{"formula": "CuBe", "sg": "Pm-3m", "case": "(111) top surface, current along [10-1], single crystal with fully diffuse surfaces", "xc": "r²SCAN + a Boltzmann size-effect model", "remark": "not checked against measurements; its bulk resistivity comes from a calculation that missed its lab check", "film resistivity ρ at t = 5 nm, T = 295 K [μΩ·cm]": 10.9, "film resistivity ρ at t = 10 nm, T = 295 K [μΩ·cm]": 7.44, "film resistivity ρ at t = 20 nm, T = 295 K [μΩ·cm]": 5.57}
{"formula": "HCl on F-terminated Si(111), all top-layer Si dangling bonds capped by F", "case": "0.87 intact molecules per nm²", "xc": "ωB97M-V//r²SCAN+rVV10", "remark": "not checked against measurements; an idealized termination", "E_slab+ads − E_slab − E_ads,free [eV]": -0.11}
{"formula": "fluorine substituting for oxygen in amorphous indium gallium zinc oxide (In:Ga:Zn = 1:3:2)", "case": "O position, pre-defect bond distances (Å): 1.79 (Ga), 1.94 (Zn), 2.10 (Zn), 2.41 (In), E_C − E_F = 0, ref. ½F₂ and ½O₂", "xc": "HSE06 hybrid DFT", "remark": "a learned potential made the glass; not checked against measurements; one site in one model", "formation energy in charge state +1 [eV]": -0.59}
{"formula": "m-HfO₂", "case": "Hf-site Mg (Mg_Hf), net charge 0 e", "xc": "r2SCAN meta-GGA", "remark": "such values missed their lab check, which had only other elements; the frozen core may make Hf's shifts 10 to 20% too large", "initial-state Hf 4f BE shift vs. pristine bulk (one atom, 3.7 Å from defect center) [eV]": 0.08, "initial-state Hf 4f BE shift vs. pristine bulk (one atom, 3.8 Å from defect center) [eV]": -0.21}
{"formula": "isolated system of one neutral helium atom and one neutral germanium atom", "case": "lowest state found, referenced to the free atoms", "xc": "scalar-relativistic Hartree-Fock", "remark": "not checked against measurements", "interaction potential at an internuclear distance of 0.7 Å [eV]": 55.57, "interaction potential at an internuclear distance of 0.8 Å [eV]": 33.89, "interaction potential at an internuclear distance of 0.9 Å [eV]": 20.90, "interaction potential at an internuclear distance of 1 Å [eV]": 13.10, "interaction potential at an internuclear distance of 1.1 Å [eV]": 8.386, "interaction potential at an internuclear distance of 1.2 Å [eV]": 5.501}
{"formula": "fluorinated alpha-Al₂O₃(0001), 15.3 F/nm²", "case": "reaction Al* + 3 F* + 2 CO(g) → Al vacancy + AlF3(CO)2(g) at a top Al atom (originally bonded to 3 O and 3 F), simulation cell with a 1.37 nm² cross-section parallel to the surface", "xc": "HSE06-D3(BJ)//r²SCAN+rVV10", "remark": "not checked against measurements", "overall reaction energy per removed atom [eV]": 3.53}
{"formula": "[CHF₂OCH₃]⁻ (loose complex) → H⁻ + CH₃OCF₂ in the gas phase", "case": "parent molecule: difluoromethyl methyl ether", "xc": "ωB97M-V//ωB97X-D3(BJ)", "remark": "not checked against measurements; the ion is at best metastable", "E_diss at 0 K [eV]": 3.59}
{"formula": "H₂ on Mo(110) with 7.1 preadsorbed CO per nm²", "case": "1.12 nm² of surface per periodic cell", "xc": "RPBE//rev-vdW-DF2", "remark": "the same calculation in rev-vdW-DF2 missed its lab check on clean surfaces; it may split as it lands", "shift in adsorption energy vs. the clean surface (positive if weaker) [eV]": 0.13}
{"formula": "Al(CH₃)₂* + IrCl(CO)₃* → Al(CH₃)₂Cl* + Ir(CO)₃* step on the (110) surface of IrAl with mixed Al/Ir termination", "xc": "rev-vdW-DF2", "remark": "this method missed its lab check", "ΔE‡ from the separately adsorbed reactants [eV]": 0.39}
{"formula": "a free-standing (001) film of 9 cation layers cut from rutile (P42/mnm) GeO2", "case": "bare", "xc": "r²SCAN+rVV10", "remark": "not checked against measurements", "separation of cation layers 1 and 2 (layer 1 outermost, mean of the two faces) [Å]": 1.068, "separation of cation layers 2 and 3 (layer 1 outermost, mean of the two faces) [Å]": 1.669, "separation of cation layers 3 and 4 (layer 1 outermost, mean of the two faces) [Å]": 1.342, "separation of cation layers 4 and 5 (layer 1 outermost, mean of the two faces) [Å]": 1.469}
{"formula": "one V atom on free-standing monolayer h-BN with a four-atom hole (one N and its three neighbours) whose 6 rim atoms are replaced by O", "case": "at the transition state for passing through", "xc": "r²SCAN+rVV10", "distance from the sheet's mid-plane [Å]": 0.39, "Q_B(V) [e]": 0.63, "Hirshfeld-partitioned spin magnetization on V [μB]": 3.40, "total magnetic moment [μB]": 3, "shortest vanadium–oxygen distance [Å]": 2.21, "energy required to deform the sheet [eV]": 0.17}
{"formula": "zinc-blende GaP", "case": "Ga-site Mo (Mo_Ga), growth conditions chosen to minimise the dopant's formation energy, chemical potentials of -1.16 eV (Mo) and -0.8 eV (Ga) referenced to the elements", "xc": "r²SCAN with HSE06 band edges", "remark": "not checked against measurements", "E_f(q = +1, E_F = E_VBM) [eV]": 1.73, "E_f(q = 0, E_F = E_VBM) [eV]": 2.68, "E_f(q = -1, E_F = E_VBM) [eV]": 4.07, "E_f(q = -2, E_F = E_VBM) [eV]": 6.50, "E_f(q = -3, E_F = E_VBM) [eV]": 9.26, "formation energy with the Fermi level at midgap [eV]": 2.68}
{"formula": "the gas-phase reaction MoH2Cp2 + C6H5OH → MoH(OC6H5)Cp2 + H2", "case": "second reactant: a molecular model of a phenolic hydroxyl; surface modeled: an oxidised carbon mask, or a resist", "xc": "transition-state theory with Eckart tunneling on r²SCAN-D4//ωB97X-D3(BJ)", "remark": "not checked against measurements", "log10 of the bimolecular rate constant in cm³/(molecule·s) at 100 °C (high-pressure limit)": -36.4, "log10 of the bimolecular rate constant in cm³/(molecule·s) at 200 °C (high-pressure limit)": -31.9, "log10 of the bimolecular rate constant in cm³/(molecule·s) at 300 °C (high-pressure limit)": -29.0, "log10 of the bimolecular rate constant in cm³/(molecule·s) at 400 °C (high-pressure limit)": -26.8}
{"formula": "CH₃CH(CH₃)NH₂ surface species on NiSi(010) with Ni and Si in the outermost layer (axis lengths b < a < c)", "xc": "detailed balance with unit sticking on r²SCAN+rVV10//rev-vdW-DF2", "remark": "the same calculation in rev-vdW-DF2 missed its lab check on binding energies", "log10(k_d/s⁻¹) for desorption at 200 °C": -0.8, "log10(k_d/s⁻¹) for desorption at 300 °C": 2.3, "log10(k_d/s⁻¹) for desorption at 400 °C": 4.4}
{"formula": "a-InGaZnO₄ surface, OH coverage 6.9 nm⁻²", "case": "reaction O-H* + ZnEt2 → O-ZnEt* + C2H6 (first ligand exchange), cell cross-section 1.16 nm² parallel to the surface", "xc": "ωB97M-V//r²SCAN+rVV10", "remark": "not checked against measurements; one patch of a glass that a learned potential made", "adsorption energy prior to reaction, negative for binding [eV]": -1.27, "overall reaction energy, from separated reactants to separated products [eV]": -1.44, "reaction energy at the most stable site found, from separated reactants to separated products [eV]": -1.68, "reaction energy to the adsorbed product state, referenced to the separated reactants, before desorption [eV]": -1.81, "E_des of the gaseous product [eV]": 0.38}
{"formula": "alpha-gallium(III) nitride", "case": "Tc at the Ga position, spin-polarized, total moment 2 μB at charge state +2 and 1 μB at charge state +1", "xc": "r2SCAN meta-GGA", "remark": "from an extrapolated curve; such barriers missed their lab check, and real ones can be far lower", "classical electron capture barrier at charge +2 from the configuration coordinate diagram [eV]": 0.30}